reaction Al(CH$_3$CH(CH$_2$)CH$_3$)F$_2$* → AlF$_2$* + CH$_3$CH(CH$_2$)CH$_3$* on Al/Ru-terminated RuAl(110) by harmonic transition-state theory on RPBE//rev-vdW-DF2 -> log10(k$_f$/s⁻¹) at 200 °C 9.9, log10(k$_f$/s⁻¹) at 300 °C 10.4, log10(k$_f$/s⁻¹) at 400 °C 10.7, log10(k$_{rev}$/s⁻¹) at 300 °C, per site at unit coverages 9.3, log10 of the reaction probability per gas-surface collision at 300 °C -2.0
hydroxylated α-cristobalite SiO$_2$(101) (single silanols, 4.9 OH/nm²), O atom (in C2H6O2Sb; bonded to C and Sb; accepting an H bond from O) of the adsorbed product of the step O-Sb(OEt)2* + H2O → O-Sb(OH)(OEt)* + EtOH (earlier: Sb(OEt)3 binds at O-H and loses OEt as EtOH), coverage 0.61 per nm² by HSE06 ΔSCF on r2SCAN+rVV10 geometries (remark: its lab check passed, but had no case like this; the product may have lower forms; less sure, as electrons probably drifted into a level that the hole pulls down) -> E$_B$(O 1s) (adsorbate-free surface E$_{vac}$ = 0, calibrated to one experimental line) 537.61 eV, O 1s core-level shift with respect to the substrate line -0.35 eV